First-principles data

compound & symmetry & functional & electric field gradient Vzz at Pt [×10²¹ V/m²] & Pt quadrupolar asymmetry parameter ηQ \\
\hline
LaPtGe & P-6m2 & r2SCAN & 41.7 & 0.00 \\